Computed values

Sr<sub>6</sub>In<sub>2</sub>N (Fm-3m, no. 225) by r2SCAN meta-GGA => volume-normalized absorption cross section of a small nanosphere in water (400–700 nm) 24 μm²/μm³, volume-normalized absorption cross section of a small nanosphere in water (700–1350 nm) 6.0 μm²/μm³
YMgZnGa (F-43m, no. 216) by r2SCAN meta-GGA => volume-normalized absorption cross section of a small nanosphere in water (400–700 nm) 11 μm²/μm³, volume-normalized absorption cross section of a small nanosphere in water (700–1350 nm) 6.2 μm²/μm³
Ca<sub>2</sub>CuAuN (P2<sub>1</sub>/m, no. 11) by r2SCAN meta-GGA => volume-normalized absorption cross section of a small nanosphere in water (400–700 nm) 18 μm²/μm³, volume-normalized absorption cross section of a small nanosphere in water (700–1350 nm) 8.7 μm²/μm³
La<sub>3</sub>Pt<sub>2</sub>Au<sub>4</sub> (C2/m, no. 12) by r2SCAN meta-GGA => volume-normalized absorption cross section of a small nanosphere in water (400–700 nm) 17 μm²/μm³, volume-normalized absorption cross section of a small nanosphere in water (700–1350 nm) 7.9 μm²/μm³
CeAgSb<sub>2</sub> (P4/nmm, no. 129) by r2SCAN+rVV10 => volume-normalized absorption cross section of a small nanosphere in water (400–700 nm) 14 μm²/μm³, volume-normalized absorption cross section of a small nanosphere in water (700–1350 nm) 6.3 μm²/μm³
Ba<sub>2</sub>Pt<sub>6</sub>BAs (R-3m, no. 166) by r2SCAN meta-GGA => volume-normalized absorption cross section of a small nanosphere in water (400–700 nm) 19 μm²/μm³, volume-normalized absorption cross section of a small nanosphere in water (700–1350 nm) 5.6 μm²/μm³
Dy<sub>5</sub>NiPb<sub>3</sub> (P6<sub>3</sub>/mcm, no. 193) by r2SCAN meta-GGA => volume-normalized absorption cross section of a small nanosphere in water (400–700 nm) 16 μm²/μm³, volume-normalized absorption cross section of a small nanosphere in water (700–1350 nm) 6.3 μm²/μm³
La<sub>2</sub>CuAu (Pmn2<sub>1</sub>, no. 31) by r2SCAN meta-GGA => volume-normalized absorption cross section of a small nanosphere in water (400–700 nm) 26 μm²/μm³, volume-normalized absorption cross section of a small nanosphere in water (700–1350 nm) 4.7 μm²/μm³